Simulation summary

## CdMgZn2Se4 (P-42m)
HSE06 results
remark: doubtful: it includes the strain energy of another functional's geometry
energy of mixing ΔE_mix (reference states: CdZn3Se4 and CdMg3Se4, both in space group P-43m): 4.450 meV per atom